Task: estimate the HSE06 hybrid DFT result for a vanadium dopant on a dysprosium site in bixbyite Dy2O3 (24d Wyckoff site, 6-fold oxygen coordination, average distance 2.28 Å, chemical potentials equal to those of the pure elements) (remark: a hybrid suits this metal reservoir poorly; the guest's 4f shell is frozen; not checked against measurements).
Answer: formation energy with the Fermi level at midgap 2.75 eV, lowest-formation-energy charge state at midgap 0.00 e, formation energy E_f of the defect with charge +2 for a Fermi level at the top of the valence band -1.81 eV, formation energy E_f of the defect with charge +1 for a Fermi level at the top of the valence band 0.06 eV, formation energy E_f of the defect with charge 0 for a Fermi level at the top of the valence band 2.75 eV and formation energy E_f of the defect with charge -1 for a Fermi level at the top of the valence band 7.20 eV

Q: What does r²SCAN+rVV10 with HSE06 band edges give for a gold dopant on a bismuth site in α-Bi2Se3 (chemical potentials referenced to the elemental phases) (remark: not checked against measurements)?
A: The formation energy with the Fermi level at midgap is 1.82 eV and the lowest-formation-energy charge state at midgap is -2 e.

Q: What does HSE06 hybrid DFT give for an antimony dopant on a selenium site in tetragonal ordered Mg0.5Zn0.5Se (No. 115) (ordered compound, μi set to the pure elements) (remark: not checked against measurements)?
A: The formation energy with the Fermi level at midgap is 3.25 eV, the lowest-formation-energy charge state at midgap is 0.00 e, the formation energy E_f of the defect with charge +3 for a Fermi level at the top of the valence band is 1.76 eV, the formation energy E_f of the defect with charge +2 for a Fermi level at the top of the valence band is 2.11 eV, the formation energy E_f of the defect with charge +1 for a Fermi level at the top of the valence band is 2.50 eV and the formation energy E_f of the defect with charge 0 for a Fermi level at the top of the valence band is 3.25 eV.

Q: What does rev-vdW-DF2 with HSE06 band edges give for a manganese dopant on an aluminum site in CuAu-ordered Ga0.5Al0.5As (No. 115) (ordered compound, μi set to the pure elements) (remark: not checked against measurements)?
A: The formation energy with the Fermi level at midgap is 1.53 eV and the lowest-formation-energy charge state at midgap is -1 e.

Q: What does rev-vdW-DF2 with HSE06 band edges give for interstitial Pt in ferroelectric LiTaO3 (R3c) (with the pure elements as reservoirs) (remark: a lower state may be missing; an unsure finite-size correction; the guest may have taken a host atom's site; not checked against measurements)?
A: The formation energy with the Fermi level at midgap is 2.90 eV and the lowest-formation-energy charge state at midgap is 4 e.

Q: What does r²SCAN+rVV10 with HSE06 band edges give for Fe on Mg's site in Mg3CdTe4 (P-43m) (an ordered alloy, with the pure elements as reservoirs) (remark: not checked against measurements)?
A: The formation energy with the Fermi level at midgap is 2.39 eV and the lowest-formation-energy charge state at midgap is 0.00 e.

Q: What does r²SCAN with HSE06 band edges give for a boron dopant on a zinc site in cubic ordered ZnSe0.25S0.75 (No. 215) (ordered compound, μi set to the pure elements) (remark: not checked against measurements)?
A: The formation energy with the Fermi level at midgap is 2.36 eV and the lowest-formation-energy charge state at midgap is 1 e.

Task: estimate the HSE06 hybrid DFT result for Hf on Al's site in Ga7AlAs8 (F-43m) (an ordered alloy, with the pure elements as reservoirs) (remark: a hybrid suits this metal reservoir poorly; not checked against measurements).
Answer: formation energy with the Fermi level at midgap 1.02 eV, lowest-formation-energy charge state at midgap 1 e, formation energy E_f of the defect with charge +1 for a Fermi level at the top of the valence band 0.28 eV and formation energy E_f of the defect with charge 0 for a Fermi level at the top of the valence band 1.62 eV

Q: What does r²SCAN+rVV10 with HSE06 band edges give for Ca on Bi's site in rhombohedral Bi2Te3 (R-3m) (with the pure elements as reservoirs) (remark: not checked against measurements)?
A: The formation energy with the Fermi level at midgap is -2.82 eV and the lowest-formation-energy charge state at midgap is -1 e.